First-principles data

Within r2SCAN+rVV10, non-polar orthorhombic (Pbcn) HfO2 with N on 3.12% of the anion sites and compensating vacancies on 1.56% of the O sites (no external stress, supercell composition Hf32O61N2) (remark: not checked against measurements) is found to have an energy relative to the polar Pca21 phase of 94.7 meV per formula unit.

H_i defect in amorphous In-Ga-Zn oxide, cation ratio In:Ga:Zn = 1:2:1 was studied in r2SCAN (remark: a learned potential made the glass; not checked against measurements; some of its traps are shallow in r2SCAN, and may ionise in a larger cell), where its standard deviation over sites of the energy as a hydroxyl beside two trapped electrons less that as a hydride (charge -1) equals 0.31 eV.

Within LAK ΔSCF on r2SCAN geometries, the O atom (of those within 4 Å) whose 1s level changes most at interstitial H (charge -1) in amorphous multicomponent oxide with In, Ga and Zn cations in a mole ratio of 3:1:1 (remark: not checked against measurements; a learned potential made the glass; most sites include a lasting rearrangement of the glass; most sites probably have a lower form) is found to have a scatter (1σ) of the core-level O 1s binding-energy shift (over 16 sites) of 0.42 eV.

Within PBE0-D3(BJ)//ωB97X-D3(BJ), the gas-phase ion-pair formation e⁻ + GeH2(vinyl) → GeH(vinyl)⁺ (rearranged) + H⁻ + e⁻ (remark: not checked against measurements) is found to have a thermochemical threshold energy at 0 K of 8.92 eV.

gaseous GaOF (name: fluorooxogallium) was studied in ωB97M-V without VV10//ωB97X-D3(BJ) (remark: not checked against measurements), where its mean static electronic polarizability equals 4.52 Å³.

A Zn atom (bonded to 3 O and 1 H; to 4 O without the defect; 1.75 Å from the defect) at interstitial H (charge -1; as H on metal; nearest metals Zn at 1.7 Å, Zn at 1.8 Å, Zn at 2.9 Å, In at 3.0 Å and Ga at 3.6 Å) in underdense amorphous InGaZnO4 of density 5.24 g/cm³ was studied in r2SCAN (remark: such values missed their lab check; a learned potential made the glass; usually not the lowest form at this charge; includes a lasting rearrangement of the glass), where its quadrupole coupling C_Q of ⁶⁷Zn equals 20.9 MHz and its field-gradient asymmetry η equals 0.73.

Within r2SCAN+rVV10, HfO2 with the tetragonal P42/nmc structure (coherent with the (101) plane of the polar phase at -1% biaxial strain, in its own most stable orientation) is found to have an effective coordination number of Hf of 6.6, a mean bond length of Hf of 2.133 Å, an effective coordination number of O of 3.3 and a mean bond length of O of 2.133 Å.

Within LAK on r2SCAN geometries, an O atom (bonded to 3 In and 1 Ga at 1.97 to 2.18 Å) in amorphous In-Ga-Zn oxide (In:Ga:Zn = 3:1:2) (defect-free, quenched sample 6) (remark: such values missed their lab check; a learned potential made the glass) is found to have a quadrupole coupling C_Q of ¹⁷O of -1.38 MHz.

An O atom (bonded to 3 In; 2.63 Å from the defect) at an O vacancy holding one H (charge +1; as H on metal; the missing O was bonded to 1 In, 1 Ga and 1 Zn; nearest metals Ga at 1.8 Å, In at 2.1 Å, Zn at 2.4 Å, In at 3.2 Å and Zn at 3.3 Å) in amorphous multicomponent oxide with In, Ga and Zn cations in a mole ratio of 4:2:3 was studied in r2SCAN (remark: not checked against measurements; a learned potential made the glass; without the cell's charged background, about 0.2 eV higher per unit of positive charge; with the core hole its sign may differ), where its initial-state O 1s binding-energy shift (relative to its element's mean in the defect-free film) equals 0.28 eV and its initial-state O 1s binding-energy shift (relative to the same atom without the defect) equals 0.33 eV.

The reaction H2O(g) → O(surface) + H2(g) on germanium (100) surface, initially bare with p(2×2) buckled dimers, with 3.1 × 10¹⁴ O atoms/cm² adsorbed (1.28 nm² surface cell) was studied in r2SCAN+rVV10 (remark: this method missed its lab check on metals; a rebuilt layer, which a real surface needn't reach), where its mean reaction energy (from zero up to this coverage) equals -0.15 eV.

a near-interface H-decorated C_Si defect in the polar-face SiO2/4H-SiC stack (interface 1 (SiO2 on the silicon face, (0001), of 4H-SiC), 5.8 Å into the 4H-SiC) was studied in r2SCAN (remark: one site in one model; the passivant doesn't stay bonded at the defect; this method missed its lab check), where its C-H bond length (charge state 0) equals 1.096 Å, its harmonic C-H stretch wavenumber (charge state 0) equals 2856 cm-1, its anharmonic C-H stretch wavenumber (charge state 0) equals 2605 cm-1, its harmonic C-D stretch wavenumber (charge state 0) equals 2097 cm-1 and its anharmonic C-D stretch wavenumber (charge state 0) equals 1965 cm-1.

Within a collision-limit estimate on ωB97M(2)//PBE0-D3(BJ), the gas-phase reaction Si(nPr)F3 → SiF3 + nPr (remark: not checked against measurements) is found to have a log10 of an upper bound on the high-pressure rate constant in s⁻¹ (200 °C) of -25.9, a log10 of an upper bound on the high-pressure rate constant in s⁻¹ (300 °C) of -17.9 and a log10 of an upper bound on the high-pressure rate constant in s⁻¹ (400 °C) of -12.2.

a short-circuited capacitor of (100)-oriented tetragonal HfO2 (space group P42/nmc) with (110)-oriented molybdenum electrodes (8 cation planes thick, clamped to the polar phase's lattice, pseudocubic indices, fourfold axis in the plane along the polar phase's long axis, bcc Mo strained to fit the film, abrupt single-domain model) was studied in RPBE on r2SCAN+rVV10 geometries (remark: not checked against measurements), where its out-of-plane electric field in the film (magnitude) equals 0.1 MV/cm.

the gas-phase ion-pair formation e⁻ + AlMe(OMe)2 → AlMe(OMe)⁺ + OCH3⁻ + e⁻ was studied in CCSD(T)//ωB97X-D3(BJ) (remark: not checked against measurements), where its thermochemical threshold energy at 0 K equals 9.85 eV.

Within ωB97M-V//ωB97X-D3(BJ), the gas-phase DEA reaction WO2Cl2 + e⁻ → WO2Cl⁻ + Cl (remark: not checked against measurements) is found to have a thermochemical threshold energy at 0 K of 1.92 eV.

The band of the bend of OH bonded to Hf and Si (mixed with the Si-O stretch of O bonded to Hf and Si; 2 modes per cell) at the reacting site after the step O-HfCl3* + NH3 → O-HfCl2(NH2)* + HCl (earlier: HfCl4 binds at O-H and loses Cl as HCl) on hydroxylated α-cristobalite SiO2(101) (single silanols, 4.9 OH/nm²) (cell area 1.6 nm²) was studied in r2SCAN+rVV10 (remark: not checked against measurements; the product may have lower forms), where its infrared intensity (per cell, field normal to the surface) equals 480 km/mol.

the gas-phase ion-pair formation e⁻ + PHMe2 → PMe2⁺ + H⁻ + e⁻ was studied in B2GP-PLYP-D3(BJ)//ωB97X-D3(BJ) (remark: not checked against measurements), where its thermochemical threshold energy at 0 K equals 10.69 eV.

Within r2SCAN+rVV10, the band of the Si-H stretch of SiH3 bonded to Si (the higher in wavenumber of 2 such; one mode per cell) at the reacting site after the step SiH4(g) → SiH3* + H* (at an atom of a step's edge and the lower terrace's nearest (bare Si and bare C); with very narrow terraces) on otherwise H-covered 4H-SiC(000-1) with bilayer steps (cell area 2.6 nm²) (remark: the product may have lower forms) is found to have a mean length of the stretching bonds of 1.487 Å and a Cartesian force constant between the bond's two atoms (along the bond) of 16.4 eV/Å².

gaseous [WOF4]2 was studied in PBE0-D3(BJ), where its W-O distance (centre to ligand) equals 1.663 Å, its shortest W-F distance (centre to ligand) equals 1.827 Å, its longest W-F distance (centre to ligand) equals 2.399 Å, its intrinsic atomic orbital charge on the central W equals 2.27 e, its Bader charge on the central W equals 3.31 e and its distance between the two central atoms equals 3.581 Å.

Al,F-codoped polar orthorhombic ZrO2 (Pca2₁) with Al on 3.12% of cation sites and F on 1.56% of anion sites (0 GPa, Zr31AlO63F quasirandom supercell, single configuration, single domain, 1-axis on the long axis, 3-axis on the polarization vector as defined from cubic fluorite) was studied in HSE06 (remark: not checked against measurements), where its elastic constant C11 equals 323 GPa, its elastic constant C22 equals 396 GPa, its elastic constant C33 equals 393 GPa, its elastic constant C23 equals 131 GPa, its elastic constant C13 equals 91 GPa and its elastic constant C12 equals 123 GPa.

a freestanding (11-20)-oriented α-Al2O3 (corundum structure, R-3c) film 8 cation layers thick (indexed with a = 4.8 Å, b = 4.8 Å, c = 13.0 Å, no adsorbates) was studied in one-shot HSE06 on r2SCAN+rVV10 orbitals and geometries (remark: not checked against measurements), where its surface energy (mean of both faces) equals 2.12 J/m2 and its energy relative to the bulk α (corundum, R-3c) phase equals 294.7 meV per cation.

Within r2SCAN, an O atom (bonded to 1 In and 2 Ga at 1.82 to 2.18 Å) in amorphous multicomponent oxide with In, Ga and Zn cations in a mole ratio of 2:3:1 (defect-free quenched configuration #2) (remark: such values missed their lab check; a learned potential made the glass) is found to have a quadrupole coupling C_Q of ¹⁷O of 5.09 MHz and a field-gradient asymmetry η of 0.37.

Tl_Ga at the (111) CTB in GaP (F-43m) (rotation-type twin, total supercell charge 0) was studied in r2SCAN (VASP), where its Bader charge of Tl (on the site nearest the fault plane) equals 0.5 e, its shortest Tl-P distance (on the site nearest the fault plane) equals 2.544 Å, its displacement of Tl off its site (on the site nearest the fault plane) equals 0.01 Å, its Bader charge of Tl (far from the fault) equals 0.5 e, its shortest Tl-P distance (far from the fault) equals 2.540 Å and its displacement of Tl off its site (far from the fault) equals 0.00 Å.

The reaction Mg(C5H5)2(g) → MgC5H5* + C5H5* (dissociative adsorption; MgC5H5 goes to the In atom and C5H5 to the P atom) at two top atoms that surface each other across a trough (bare In and bare P) on InP(110) clean surface (1.47 nm² surface cell) was studied in transition-state theory on rev-vdW-DF2//r2SCAN+rVV10 (remark: r2SCAN+rVV10 missed its lab check on barriers; a lower path may exist), where its log10 of the rate constant of crossing the barrier in s⁻¹ (from an intermediate, 400 °C) equals 3.5, its log10 of the rate constant of crossing the barrier in s⁻¹ (from an intermediate, 550 °C) equals 5.0 and its log10 of the rate constant of crossing the barrier in s⁻¹ (from an intermediate, 700 °C) equals 6.0.